{"compound": "ScNb3Tc2Ru2H", "space_group": "P4/mmm, tetragonal", "method": "DFT (r2SCAN)", "compression modulus [GPa]": 226}